Computed values

formula  case  theory  remark  result
alpha-quartz SiO2(0001) bearing 9.7 geminal silanol groups per square nanometer  Sn atom (in C8H26N4Sn; bonded to 4 N, and to O of the surface) of reacted Sn(NMe2)4 (turned into C8H26N4Sn (with H2 from the slab, on O)), coverage 0.70 × 10¹⁴ cm⁻²  r2SCAN+rVV10  other products may be lower  shortest Sn–N bond 2.01 angstrom; longest Sn–N bond 2.32 angstrom; d(Sn–O_surf) 2.05 angstrom; height z (z = 0 at the top heavy atom of the adsorbate-free surface) 2.1 angstrom
amorphous phase of InGaZnO4 (270 K/ps quench)  O atom (bonded to 2 In and 2 Zn; 3.41 Å from the defect) at an O vacancy holding one H (charge +1; as H on metal; the missing O was bonded to 2 In and 2 Ga; nearest metals Ga at 1.9 Å, In at 2.2 Å, Ga at 2.6 Å, In at 2.8 Å and In at 3.5 Å)  DFT (r2SCAN)  such values missed their lab check; a learned potential made the glass; the sign means little, as η is near 1  ¹⁷O C_Q 2.75 MHz; EFG asymmetry parameter η 0.99
IrHF5 adsorbed on Ir(111)  -  rev-vdW-DF2  some starts fell apart, so it may be short-lived  shortest bond from adsorbate Ir to surface Ir 2.71 angstrom; d_min(F–Ir), adsorbate F to surface Ir 2.11 angstrom; d_min(H–Ir), adsorbate H to surface Ir 1.70 angstrom; maximum Ir-F bond length within the adsorbate 2.03 angstrom; adsorbate Ir–H bond length 1.75 angstrom
hydroxylated monoclinic HfO2(-111), with 2.3 terminal OH and 2.3 bridging OH per nm²  Si atom (bonded to 2 H and 2 N, and to O of the surface) of intact adsorbed SiH2(NHtBu)2, coverage 0.76 per nm²  r2SCAN on r2SCAN+rVV10 geometries  -  initial-state Bader charge of Si (no core hole) 2.90 e; Bader charge on Si in the core-hole state, including the charge of the hole 2.44 e; Bader electrons gained by the adsorbate upon core-hole creation (overestimates the charge transfer) 0.31
(111) surface of silicon with one H atop every top-layer Si atom  etch step (*Si)3SiH + HBr(g) → (*Si)3SiBr + H2(g) (HBr replacing H), periodic surface cell, 1.15 nm² in area  RPBE//r2SCAN+rVV10  r2SCAN+rVV10 missed its lab check on barriers  forward activation barrier starting from the adsorbed reactant 1.41 eV; ETS − E_separated reactants 1.46 eV; reverse activation energy from the adsorbed products 2.15 eV; overall barrier including desorption (largest rise from any state to a later one) 1.46 eV
the aqueous conversion of [HfCl2(OH)3(H2O)]⁻ (octahedral, singlet) to [HfCl2(OH)3(H2O)2]⁻ (pentagonal bipyramidal, singlet)  balanced by liquid water  ωB97M-V/SMD//B3LYP-D4 with no outer waters  not checked against measurements  standard Gibbs free energy change at 25 °C 33.4 kJ mol⁻¹
Nb at the coincidence interface of Mo(110) with N-terminated wurtzite AlN(000-1)  one solute atom per 0.84 nm², matched at 6:5 surface cells, rotated by 19.5°, AlN strained by 1.4% and -0.6%  DFT (PBEsol)  the same calculation in r2SCAN missed its lab check; an idealized interface, with no sites tried inside the AlN  Δ(2γ_int) per solute atom in the Rice-Wang model, solute on the Mo fracture surface (negative = embrittling) 0.24 eV
clean (110) facet of W  MoCl5 adsorbed on a full inhibitor layer of CF3COOH (bound by CF3COOH → C2OF3* + O* + ½ H2; 3.4 per nm²), less one molecule per cell,, supercell area 1.48 nm², p_gas = 10 Pa  transition-state theory on optB88-vdW//r2SCAN+rVV10  not checked against measurements; with estimated vibrations  log10 θeq of the intact molecule at 400 °C, neglecting reactions 0.0